Computed values

O vacancy near the interface of a-Al2O3 on In2O3(001) in the bixbyite (Ia-3) structure, d = 0.1 Å from interface 1 into a-Al2O3, first shell 2 Al / 2 In
functional: TASK
remark: one site in one model; a nearby site is lower; a lower state of another sort isn't counted; includes a wider rearrangement of the stack; not converged with the cell's size; a lower structure may be missing; the same calculation in HSE06 missed its lab check
ε(+2/0) relative to the valence band maximum of bixbyite In2O3: 2.28 eV